Computed values

Calculations on Rb2NaInF6 [I4/m] with DFT-r2SCAN (remark: doubtful) yield an energy of formation of -3.02 eV/atom.
Calculations on BaAuGe3 [I4mm] with DFT-HSE06 (remark: doubtful: it includes the strain energy of another functional's geometry) yield an energy of formation of -0.45 eV/atom.
With DFT-PBEsol, we obtain for SrZnGeS4 [I-4] an energy of formation of -1.04 eV/atom.
With DFT-PBEsol, we obtain for ScHfRh2 [Fm-3m] an energy of formation of -0.92 eV/atom.
Calculations on MgLaSn [P4/nmm] with optB86b-vdW yield an energy of formation of -0.61 eV/atom.
With DFT-r2SCAN, we obtain for K4Au4Se3S [Pm] an energy of formation of -0.85 eV/atom.
Calculations on Ca2Zn3O5 [R-3m] with DFT-PBEsol yield an energy of formation of -2.01 eV/atom.
Calculations on Cs2BaMnBr6 [P-3m1] with DFT (LDA) (remark: doubtful: it includes the strain energy of another functional's geometry) yield an energy of formation of -1.97 eV/atom.